First-principles data

formula & case & functional & remark & Bader charge of Cl (ground state) [e] & Bader charge of Cl (with the core hole, counting its charge) [e] & adsorbate's gain of Bader electrons with the core hole (which overstates the charge transfer) \\
\hline
TMS-silylated amorphous SiO$_2$ with 2.1 O-SiMe3 and 2.1 OH per nm² & Cl atom (bonded to Hf; Cl-Hf 2.34 Å; one of 2 alike) of intact adsorbed HfCl4, coverage = 0.69/nm2 & r²SCAN on r²SCAN+rVV10 geometries & one small patch, and a learned potential made the glass; the surface is metastable, as it has a lower form & -0.62 & 0.08 & 0.11 \\